Q: What does hybrid DFT (HSE06) give for ordered Sc0.5Ga0.5N in Pmmn?
A: The computed band gap is 2.74 eV.

When MoN (phase not stated) is measured, the work function is 5.33 eV (capacitor top electrode material).
Task: estimate the DFT (PBEsol) result for the WC-type MoN (11-20) surface (8.6-Å-thick slab).
Answer: work function 4.25 eV

Q: What does DFT (PBEsol) give for Al2As5Ga4Sb in Cm?
A: The mean distance from Sb to its 4 nearest neighbours is 2.593 Å and the mean distance from As to its 4 nearest neighbours is 2.469 Å.

Task: estimate the DFT (r2SCAN) result for N replacing O (site 4 of 4) in LuO7ScSi2 in C2 (1/21 substitution).
Answer: net spin moment of the cell 1 μB and largest spin moment on one atom 0.534 μB